First-principles data

Formula, System, Method, Remark, "log10 of the equilibrium fractional coverage by the intact molecule at 250 °C, ignoring reactions"
"methylated amorphous SiO2 (a model of SiOCH), with 2.8 Si-CH3 and 1.4 OH per nm²", "tricarbonyl(trimethylenemethane)ruthenium adsorbed on a full inhibitor layer of HCOOH (bound by HCOOH + OH* → CHO2* + H2O; 1.4 per nm²), 1.45 nm² cell, gas at 10 Pa", transition-state theory on r²SCAN+rVV10, not checked against measurements; one patch of a glass that a learned potential made; the slab may have a lower form; with estimated vibrations, -9.5